* gaseous La(iPrCp)3, name: tris(isopropylcyclopentadienyl)lanthanum: ωB97X-D3(BJ) center-to-ligand d_min(La–C) 2.785 angstrom, longest center-to-ligand La–C distance 2.850 angstrom, smallest iPrCp-La-iPrCp angle 119 degrees, largest iPrCp-La-iPrCp angle 120 degrees
* gaseous La(iPrCp)2⁺, singlet, rearranged, cation of: bis(isopropylcyclopentadienyl)lanthanum: ωB97X-D3(BJ) La-C distance (min.) 2.673 angstrom
* gaseous LaCp3: PBE0-D3(BJ) shortest center-to-ligand La-C distance 2.808 angstrom, largest La-C separation between central La and a ligand C 2.832 angstrom, q_IAO of the central La 1.15 e, QTAIM charge on the central La 1.88 e
* gaseous LaCp3(PH3): PBE0-D3(BJ) shortest center-to-ligand La-C distance 2.811 angstrom, largest La-C separation between central La and a ligand C 2.853 angstrom, central-atom-to-ligand La-P distance 3.077 angstrom, q_IAO of the central La 0.98 e, QTAIM charge on the central La 1.84 e